Computed values

interstitial H at the interface between SiO$_{2}$ and Si$_{0.5}$Ge$_{0.5}$(001) strained to the Si lattice, within amorphous SiO$_{2}$, 5.6 Å off interface 1, attached to 1 O in charge state q = +1, to 1 Si in charge state q = -1; HISS (remark: one site in one model; its depth differs with its charge; the same calculation in HSE06 missed its lab check); E$_{t}$ − E$_{v}$ (+1/-1), Si$_{0.5}$Ge$_{0.5}$ 0.64 eV